Computed values

## Pb2SiGe2 in R3m, No. 160
PET-OMat-S (machine-learned potential) results
lowest Γ-point phonon frequency excluding acoustic modes (imaginary reported as negative): 14.14 1/cm

## CaAgTeF in P4/nmm, No. 129, ε_[001] = -0.5%, uniaxial
r2SCAN results
strain energy per atom: 0.120 meV atom⁻¹
σ (uniaxial, tension positive): -0.271 GPa

## YAg2Ga2 in I4/mmm, No. 139
v2-sregTM results
mean density of states in a window of roughly ±0.2 eV centred on EF: 0.476 states/eV per atom

## LiLuF4 in P2/c, No. 13
PBEsol results
bulk modulus K: 91 GPa
experiment: LiLuF4 (tetragonal I4_1/a, I41/a): bulk modulus = 85 GPa (Birch-Murnaghan fit to experimental P-V data)

## FeSi-type CrSi, biaxial ε∥ = -1.5%, (111) plane
PBEsol results
mean density of states in a window of roughly ±0.2 eV centred on EF: 1.027 states/eV per atom
strain energy per atom: 7.775 meV atom⁻¹
mean in-plane normal stress in the tension-positive convention: -7.151 GPa

## TiIrCu4 in F-43m, -1.2% biaxial strain in the (001) plane
r2SCAN+rVV10+SOC results
cell volume per atom: 12 Å³ per atom

## FeCo2Zn in Fm-3m
HISS results
lowest Γ-point phonon frequency excluding acoustic modes (imaginary reported as negative): 201.4 1/cm

## HfZrTaO6 in I4mm, No. 107
MS-B86bl results
mean density of states in a window of roughly ±0.2 eV centred on EF: 0.537 states/eV per atom